DFT results

Crystal	Symmetry	System	Theory	Remark	Result
baddeleyite-type hafnium oxide	-	Ru substituting for Hf, N↑ − N↓ equivalent to 0 μB at q = -2 and 1 μB at q = -3	r2SCAN	a lower electronic state was found; one charge is never the lowest (negative U); one vibration describes it poorly; from an extrapolated curve; such values missed their lab check	S_HR in charge state -3, from the geometry of charge state -2 74
quartz (silica)	P3₂21	Bi substituting for Si, N↑ − N↓ equivalent to 1 μB at q = 0 and 0 μB at q = -1	HSE06	one vibration describes it poorly; such values missed their lab check	S_HR in charge state 0, from the geometry of charge state -1 46; ħΩ (charge 0, 0/-1 configuration coordinate) 25 meV; S_HR in charge state -1, from the geometry of charge state 0 36; ħΩ (charge -1, 0/-1 configuration coordinate) 28 meV; emission FWHM at 0 K for hole capture in charge state -1 0.50 eV
β-silicon nitride	P6₃/m	O substituting for N, 3-coordinate N site, mean N–Si bond length 1.73 Å, spin-only moments 0 μB (charge +1) and 1 μB (charge 0)	HSE06	one charge is never the lowest (negative U); one vibration describes it poorly; from an extrapolated curve; such values missed their lab check	S_HR in charge state 0, from the geometry of charge state +1 63